Task: estimate the r²SCAN+rVV10 result for the reaction C4H9S* + H2 → BuSH + H* at a full inhibitor layer of butanethiol (bound by BuSH + OH* → C4H9S* + H2O; 2.7 per nm²) on amorphous TiO<sub>2</sub> with 4.1 OH/nm² (simulation cell cross-section 1.46 nm²) (remark: one patch of a glass that a learned potential made).
Answer: length of the new H-Ti bond in the product 1.71 Å